Calculated properties

Within r2SCAN+rVV10, Ir2CoAl4 in #123 is found to have a net magnetic moment μ of 0.1 μB/atom.